Simulation summary

Task: estimate the r²SCAN result for slip by 1/2[1-11] on (110) in RuTi (space group Pm-3m).
Answer: magnitude of the slip vector 2.655 angstrom

Task: estimate the rev-vdW-DF2 result for Mo(NH)F5 adsorbed on Mo/N-terminated β-Mo2N(001) (remark: this method missed its lab check).
Answer: formation energy w.r.t. Mo(s) + HF(g) + NH₃(g) + H₂(g) -4.98 eV

Task: estimate the rev-vdW-DF2 result for CH₃CHO* on the Ni-terminated δ-Ni₂Si(100) surface (axes b < a < c).
Answer: minimum adsorbate–surface O–Ni distance 1.93 angstrom, longest C–H bond in the adsorbed species 1.11 angstrom, C–C bond length in the adsorbate 1.48 angstrom and r(C–O) within the adsorbate 1.24 angstrom

Q: What does LAK on r2SCAN geometries give for an O atom (bonded to 2 Ga and 1 Zn; 3.28 Å from the defect) at interstitial H (charge +1; as a hydroxyl; nearest metals Ga at 2.3 Å, Zn at 2.5 Å, Zn at 2.7 Å, In at 2.8 Å and In at 3.5 Å) in a-InGaZnO₄ obtained at a quenching rate of 270 K ps⁻¹ (remark: such values missed their lab check; a learned potential made the glass; includes a lasting rearrangement of the glass)?
A: The electric quadrupole coupling constant C_Q of the O-17 nucleus is 5.63 MHz.

Task: estimate the r2SCAN+rVV10//rev-vdW-DF2 result for the reaction SiH3Cl* → SiH3* + Cl* on Si-terminated C54-TiSi2(111) precovered with 8.8 Si per nm² (1.36 nm² cell) (remark: the same calculation in rev-vdW-DF2 missed its lab check on clean surfaces' barriers; the clean surface's value is doubtful).
Answer: change in transition-state energy from the clean surface, with both energies relative to the gas 0.37 eV

Q: What does rev-vdW-DF2 give for CH₃C(CH₃)NH₂ on the (111) surface of rhodium?
A: The minimum adsorbate–surface C–Rh distance is 2.12 angstrom, the minimum adsorbate–surface N–Rh distance is 2.11 angstrom, the C–C bond length in the adsorbate is 1.52 angstrom and the r(C–N) within the adsorbate is 1.49 angstrom.

Task: estimate the PBE0-D3(BJ)/SMD//B3LYP-D4 result for the aqueous cleavage of the Si-H bond of Si-H on the dimer of a nine-atom cage cut from Si(100) and capped with H (a cluster model of silicon) by water (3 additional explicit water molecules, pure water, associative mechanism) (remark: this method missed its lab check; in ωB97M-V/SMD it lies below a neighboring minimum, so is no barrier from that side).
Answer: relative Gibbs free energy of TS1 (Si-O bond forming and 2 H transfers, 25 °C, separated reactants set to zero) 107.4 kJ mol⁻¹

Q: What does ωB97M-V//r2SCAN+rVV10 give for the reaction O-Hf(C5H5)(NMe2)2* + H2O → O-Hf(C5H5)(NMe2)(OH)* + HNMe2 (co-reactant's ligand exchange; following O-H* + HfCp(NMe2)3 → O-Hf(C5H5)(NMe2)2* + HNMe2; the grafted Hf is bonded to two O of the surface) on hydroxylated monoclinic ZrO₂(-111) with 4.5 bridging OH/nm² (in-plane supercell area 1.33 nm²) (remark: r2SCAN+rVV10 missed its lab check on barriers; a higher saddle may lie on the way; the barrier may be largely the molecule's release from another site)?
A: The activation barrier relative to the adsorbed state is 0.82 eV, the E_TS relative to separated reactants is -0.35 eV, the reverse barrier from the adsorbed products is 1.19 eV and the overall barrier height, largest energy difference between any state and a later, higher one, counting desorption is 1.08 eV.

Task: estimate the ωB97M-V//ωB97X-D3(BJ) result for the gas-phase dissociation Ni(vtms)(CO)2 → Ni(CO)2 + SiMe3(vinyl) (vtms: vinyltrimethylsilane) (remark: not checked against measurements).
Answer: energy required to break the bond at T = 0 K 1.48 eV

Task: estimate the r2SCAN ΔSCF on r2SCAN+rVV10 geometries result for an Al atom (in CH3Al; bonded to C, and to 3 Si and 3 Co of the surface) of reacted AlHMe2 (split into CH3Al (on Co and Si), H (on Co and Si) and CH3 (on Si)) on (111)-oriented CoSi₂ with a bare surface ending in the atomic planes Si, Co, Si (surface coverage 0.91 nm⁻²) (remark: its lab check passed, but had no case like this; its calibration, in a metal, may not carry over; other products may be lower).
Answer: aluminum 2p3/2 electron binding energy below the Fermi level after calibration against a single experimental peak 72.64 eV

Task: estimate the ωB97M-V/SMD//B3LYP-D4 with 12 explicit outer waters result for the water-solvated [In(C₆H₆NO₆)(H₂O)₃] complex (capped octahedral, singlet, ligand bound by 1 amine N and 3 carboxyl O; ligand, in any protonation state: nitrilotriacetate).
Answer: combined IAO charge of all outer-sphere H2O molecules -0.01 e

Task: estimate the HSE06-D3(BJ)//r2SCAN+rVV10 result for the reaction Al(NMe2)* + F* + HNMe2(g) → Al(NMe2)2* + HF(g) at a top Al atom (originally bonded to 3 O and 3 F) on fluorine-passivated α-Al₂O₃(0001) with 15.3 fluorine atoms per nm² (1.37 nm² slab cell) (remark: not checked against measurements; a state may be metastable).
Answer: reaction energy ΔE for taking up the ligand 2.62 eV

Task: estimate the r²SCAN result for HfO₂ in the tetragonal P42/nmc structure with Mg replacing 3.12% of the cations, charge-balanced by vacancies on 1.56% of the O sites (film constrained in plane to the (111) net of the polar phase, biaxially strained by +1%, own lowest-energy orientation, alloy modeled by one Hf₃₁MgO₆₃ SQS) (remark: the same calculation in r2SCAN+rVV10 missed its lab check; the tetragonal cell is distorted, and is tetragonal only on average).
Answer: mean strain-clamped static permittivity, electronic plus ionic 30.3, static relative permittivity perpendicular to the film plane, strain held fixed, 4-fold axis inclined about 55° to the normal 33.7, minimum principal value of the static relative permittivity tensor at fixed strain 19.2, ε_2^S (static, ε_1^S ≤ ε_2^S ≤ ε_3^S, principal values) 30.6 and highest principal static relative permittivity at constant strain 41.0

Task: estimate the r2SCAN+rVV10 result for the reaction Si-O + HCl → Si-Cl + H-O of one molecule with one Si-O bond in amorphous silicon oxycarbide with 9% C and no H (modelled as Si42C10O64) (at one 1.7 Å bond picked for a low transition state, with the attacked Si bonded to 3 O and 1 C, and the leaving O to 2 Si at an angle of 125° to the bond, in the product) (remark: the glass is a bond-switching model).
Answer: Si(attacked)–O(leaving) distance 3.41 angstrom, Si···Cl separation of the attacked centre and the guest molecule's Cl 2.05 angstrom, distance d(Cl–H) between the molecule's Cl and the H being transferred 2.49 angstrom and separation between the departing oxygen and the hydrogen being transferred 0.97 angstrom

Q: What does r2SCAN+rVV10 give for zinc- and tantalum-codoped wurtzite GaN, with 8.33% and 4.17% of cation sites occupied, respectively (stress-free, single Ga₄₂Zn₄Ta₂N₄₈ special quasirandom structure, lowest-barrier path found without constraints for polarization reversal in 48 formula units) (remark: not checked against measurements)?
A: The ΔE_sw (switching barrier) is 114.4 meV per formula unit.

Task: estimate the r2SCAN-D4//ωB97X-D3(BJ) result for the gas-phase dissociative ionization e⁻ + Mo(NtBu)F → Mo(NtBu)⁺ + F + 2 e⁻ (remark: not checked against measurements).
Answer: thermodynamic energy threshold E_thr at 0 K 12.18 eV

Q: What does rev-vdW-DF2//r2SCAN+rVV10 give for Si0.5Ge0.5(100), with OH on each dimer's Si and H on its Ge, on alternate sides of the row, after replacing 0.8 OH per nm² by Cl (1.23 nm² slab cell) (remark: one random arrangement of the alloy; r2SCAN+rVV10 missed its lab check on level shifts)?
A: The ΔV_vac relative to the unmodified surface, referenced to the bulk-like potential in the slab interior is 0.52 eV.

Task: estimate the PBEsol on rescaled r2SCAN geometries result for a freestanding NW (wire axis ∥ [100], D = 1.06 nm) of WSi₂ (space group I4/mmm) (modeled as a periodic W₇Si₁₄ cell of 21 atoms) (remark: functionals differ widely on its moments; its moments gain little, and may vanish with more k-points).
Answer: largest local magnetic moment on any atom 0.00 μB

Task: estimate the r2SCAN with semicore states result for an O atom (bonded to 1 In and 3 Zn at 1.92 to 2.14 Å) in a-InGaZnO (In:Ga:Zn = 5:1:6) (no defects, quench #2) (remark: such values missed their lab check; a learned potential made the glass).
Answer: electric quadrupole coupling constant C_Q of the O-17 nucleus -3.22 MHz

Q: What does r2SCAN + SOC give for L10 CuAu (space group P4/mmm) (remark: not checked against measurements; the lattice has imaginary phonons at 295 K in one or more functionals)?
A: The ballistic conductance per unit area across the (001) plane is 0.860 ×10¹⁵ S/m², the ballistic conductance per unit area across the (100) plane is 0.947 ×10¹⁵ S/m², the ballistic conductance per unit area across the (110) plane is 0.898 ×10¹⁵ S/m², the ballistic conductance per unit area across the (101) plane is 0.881 ×10¹⁵ S/m², the ballistic conductance per unit area across the (111) plane is 0.924 ×10¹⁵ S/m² and the average Sharvin conductance per unit area over all plane orientations is 0.906 ×10¹⁵ S/m².

Q: What does transition-state theory on r2SCAN+rVV10 give for HCOOH adsorbed on methylated amorphous SiO2 (a model of SiOCH), with 2.8 Si-CH3 and 1.4 OH per nm² (1.45 nm² cell) (remark: not checked against measurements; one patch of a glass that a learned potential made; the slab may have a lower form)?
A: The Arrhenius activation energy for molecular desorption (250 °C) is 0.68 eV, the log10 of the prefactor of molecular desorption in s⁻¹ at 250 °C is 16.6, the log10(k_des/s⁻¹) for molecular desorption at 150 °C is 8.5, the log10(k_des/s⁻¹) for molecular desorption at 250 °C is 10.0, the log10(k_des/s⁻¹) for molecular desorption at 350 °C is 11.1 and the log10(k_des/s⁻¹) for molecular desorption at 450 °C is 11.8.

Q: What does transition-state theory on optB88-vdW//r2SCAN+rVV10 give for the reaction [C11H19O2]* + Ru(EtCp)2 → EtCp* + [C11H19O2]Ru(EtCp) (Ru(EtCp)2 = bis(ethylcyclopentadienyl)ruthenium) at a full inhibitor layer of 2,2,6,6-tetramethyl-3,5-heptanedione (enol) (bound by Hthd + NH2* → C11H19O2* + NH3; 1.7 per nm²) on a-Si₃N₄ with an areal density of 4.3 per nm² for NH₂ and 4.3 per nm² for NH (1.16 nm² surface unit cell, gas-phase pressure of 10 Pa) (remark: not checked against measurements; from a constrained structure, not a true saddle; its edge-sharing tetrahedra may be unusually reactive; one patch of a glass that a learned potential made; the final products' energy is unknown; the slab has a lower form; with estimated vibrations)?
A: The log10 of the site-normalised net rate (s⁻¹) at 150 °C, parallel reactions not considered is -113.6, the log10 of the site-normalised net rate (s⁻¹) at 250 °C, parallel reactions not considered is -92.2 and the log10 of the site-normalised net rate (s⁻¹) at 350 °C, parallel reactions not considered is -77.6.

Q: What does RPBE give for Ge substituting for Cu at the Σ5 (210)[001] symmetric tilt grain boundary in fcc Cu (one Ge atom per 0.14 nm² of boundary, pulled along its normal at 0 K with the lateral lattice held, 30-site bicrystal 3.6 Å across at its narrowest with boundaries 12 Å apart, strain counted from the clean bicrystal's length, tension positive)?
A: The tensile stress at 0% strain is -2.8 GPa, the tensile stress at 3% strain is 2.0 GPa, the tensile stress at 6% strain is 5.9 GPa, the tensile stress at 9% strain is 8.9 GPa, the tensile stress at 12% strain is 10.6 GPa and the tensile stress at 12.75% strain is 10.8 GPa.

Task: estimate the harmonic transition-state theory on RPBE//rev-vdW-DF2 result for the dissociation of adsorbed SiF₂I₂ into adsorbed SiF₂I and adsorbed I on the Ru/Si-terminated (110) surface of CsCl-type RuSi (remark: it probably has a faster way to split).
Answer: log10 k_b (s⁻¹ per site, unit coverages) at 300 °C -4.1 and log10 of the reactive sticking coefficient at 300 °C -8.7